Simulation summary

1. LaIrAl2 (R3m), Ni substituting for Al (site 2 of 2), 1 in 16: PBEsol energy of substitution 0.30 eV